Simulation summary

We ran HSE06 on the complex formed by a titanium-for-silicon substitution and a magnesium-for-silicon substitution in beta-Si3N4 [No. 176] (charge -1, spin 1/2, about C1 symmetry, nucleus: Ti with 4 N at 1.77 to 1.91 Å, part of the defect, 4.59 Å from the atom with the most spin) (remark: transition-metal guests' couplings missed their lab check) and found that its smallest-magnitude principal value of the ⁴⁷Ti hyperfine tensor is 0.03 MHz, its principal titanium-47 hyperfine parameter of intermediate magnitude is 0.11 MHz, its principal titanium-47 hyperfine parameter of greatest magnitude is 0.14 MHz and its core-polarization (CP) term of the ⁴⁷Ti contact hyperfine interaction is -0.05 MHz.
When the complex formed by a titanium-for-hafnium substitution and a silicon-for-hafnium substitution in HfO2 [No. 29] (charge -3, spin 3/2, about C1 symmetry, nucleus: Ti with 7 O at 2.19 to 2.40 Å, part of the defect and with the most spin) is calculated with HSE06 (remark: transition-metal guests' couplings missed their lab check; a state with opposed spins is lower; the ground state is unsure; much of the isotropic part may be the PAW potential's error; the electron may be partly the host's own; the orbital term is left out, and may be large), the smallest-magnitude principal value of the ⁴⁷Ti hyperfine tensor is 24.3 MHz, the principal titanium-47 hyperfine parameter of intermediate magnitude is 28.3 MHz, the principal titanium-47 hyperfine parameter of greatest magnitude is 29.9 MHz and the core-polarization (CP) term of the ⁴⁷Ti contact hyperfine interaction is 34.3 MHz.